Formula	Symmetry	Case	Theory	Remark	Result	experimental value
Sn5Ge2Si5	Pm, monoclinic	Pb_Sn (next to 1 Ge and 3 Sn), 1 in every 10 substituted	GGA-PBEsol	-	substitution energy 0.61 eV	-
NaCdSbS3(110) surface	C2/c, monoclinic	8.5 Å thick film	r²SCAN	-	ionization potential 4.99 eV	-
V-Pt compound VPt4	I4/m, tetragonal	(100) face, 9.2 Å thick film	HSE	-	computed band gap 0.00 eV	-
Ti-Mo compound TiMo	Pmmn, orthorhombic	(001) face, 8.9 Å thick film	r2SCAN+rVV10	-	work function 4.70 eV	-
Ru-Pt compound Ru5Pt	P-6m2, hexagonal	-	DFT-LDA	-	density of states within about 0.2 eV of the Fermi level 0.919 states/eV per atom	-
Nb4W3C3N4	P3m1, trigonal	As_N (site 4 of 4), 25% As substitution	vdW-DF3-opt2	-	density of states within about 0.4 eV of the Fermi level 0.282 states/eV per atom	-
Sc-Nb-Zn compound Sc2NbZn	P4/mmm, tetragonal	-	SevenNet-l3i5 (machine-learned potential)	-	formation energy -0.03 eV per atom	-
Hf-Rh-Co compound Hf3RhCo2	Cmmm, orthorhombic	(100) face, 6.7 Å thick film	r²SCAN	-	mean distance to the nearest neighbour 2.635 Å; distance between the film's outermost nuclei 4.654 Å; shortest distance between two atoms 2.543 Å	-
Rh-Pt-Pd compound RhPt5Pd4	P4/mmm, tetragonal	(110) face, 7.8 Å thick film	vdW-DF-C09	-	density of states within about 0.2 eV of the Fermi level 1.822 states/eV per atom	-
Sn2Se3	R-3m	neutral Se vacancy (3-fold site), 35-atom cell	r2SCAN+D3(BJ)	-	mean outward shift of the defect site's first shell of neighbours -0.199 Å; largest shift of a host atom 0.204 Å	-
Cs2NaCrF6 (cesium sodium chromium fluoride)	Fm-3m, cubic	(110) face, 6.1 Å thick film	GGA-PBEsol	-	net magnetic moment 0.30 μB per atom	-
Y3Pd12Ag	P4/mmm	neutral Pd vacancy (site 1 of 5), 32-atom cell, from the pure elements	r²SCAN	-	formation energy 1.67 eV	-
Zr2Ir2NiCuAl2	P-4m2, tetragonal	-	revTPSS	-	density of states within about 0.4 eV of the Fermi level 0.639 states/eV per atom	-
L10 NbIr	-	Cr_Nb, 1 in every 16 substituted	r2SCAN+rVV10	-	substitution energy 0.89 eV	-
TaPt3Se8	P-3m1	S substituting for Se (site 2 of 4), 1 in 24	r²SCAN	doubtful: it includes the strain energy of another functional's geometry	substitution energy -0.03 eV	-
GeS2	Fdd2	Fe substituting for Ge (site 1 of 2), 1 in 12	r²SCAN	doubtful: it relaxed to a cell whose proportions differ from the given one's by over 8%	net spin moment of the cell 4 μB; largest spin moment on one atom 3.230 μB	-
HfTiNi2	P21/m	-	HSE	doubtful: it includes the strain energy of another functional's geometry	formation energy -0.43 eV per atom	-
Sr-Rh-Ga compound SrRhGa6	P4/mmm, tetragonal	Rh_i^0, 32 atoms per supercell, pure elements as reference	DFT-LDA	doubtful: it includes the strain energy of another functional's geometry	formation energy -0.67 eV	-
PdFeCu3Ni2	P1	-	EAM (force field)	-	shear modulus (Hill average) 44.97 GPa; Young's modulus (Hill average) 121.1 GPa; highest zone-centre vibration of the computed cell 253.4 cm⁻¹; Poisson's ratio (Hill average) 0.346; longitudinal speed of sound in a polycrystal 4.551 km/s; transverse speed of sound in a polycrystal 2.206 km/s	-
VIrCoGa	F-43m	neutral Ir vacancy, 32-atom cell	PBEsol+DMFT	-	largest lasting moment of a d shell in the paramagnet 1.206 μB; largest instantaneous moment of a d shell 1.958 μB	-
La2Sc2Ge2N	I4/mmm	(100) surface, 6.5 Å film	HSE	doubtful: it includes the strain energy of another functional's geometry	surface energy 1.46 J/m²	-
Ti3NbGe5Si3	P2, monoclinic	Nb_Ge^0 (next to 8 Ge, 2 Nb, 1 Si and 3 Ti), 36 atoms per supercell	TM	-	density of states within about 0.4 eV of the Fermi level 0.381 states/eV per atom	-
tetragonal AgInSe2(110) surface	-	4.3 Å thick film	SCAN	-	ionization potential 6.13 eV	-
Heusler Co2FeSi	-	Al_Co, 1 in every 16 substituted	GGA-PBEsol	-	substitution energy 1.25 eV	-
LaPtGe3 (lanthanum platinum germanide)	P2/m, monoclinic	(100) face, 12.7 Å thick film	HSE	doubtful: it includes the strain energy of another functional's geometry	surface energy 1.09 J/m²	-
stannite Cu2ZnSiTe4	I-42m	Na substituting for Cu, 1 in 10	GGA-PBEsol	-	computed widest gap near the Fermi level 0.244 eV; computed gap between filled and empty levels 0.244 eV	undoped Cu2ZnSiTe4 (stannite, I-42m): band gap 1.47 eV (300 K, direct)
Fe-Co-Pt-Ni compound FeCo2PtNi4	P4mm, tetragonal	Fe_Co^0, 32 atoms per supercell	v2-sregTM	-	density of states within about 0.4 eV of the Fermi level 0.902 states/eV per atom; spin polarisation near the Fermi level -53.96 %; net spin moment of the cell 37.89 μB; largest spin moment on one atom 2.809 μB	-
RbCa2Cl5 (rubidium calcium chloride)	Immm, orthorhombic	-	r²SCAN	-	formation energy -2.62 eV per atom	-
InAl2N2P	Cm, monoclinic	V_N^0 (site 3 of 4), 36 atoms per supercell, pure elements as reference	HSE	doubtful: it includes the strain energy of another functional's geometry	formation energy 3.45 eV	-
KP2BiS6	P21, monoclinic	-	HSE	-	lattice constant a 6.713 Å; lattice constant b 7.697 Å; lattice constant c 10.04 Å	-
ScZrTe (scandium zirconium telluride)	P4/nmm, tetragonal	-	r²SCAN	-	density of states within about 0.2 eV of the Fermi level 0.645 states/eV per atom	-
WMo3S4Te4	Pmm2, orthorhombic	V_Mo^0 (next to 2 S), 24 atoms per supercell	HSE	-	computed gap between filled and empty levels 0.000 eV	-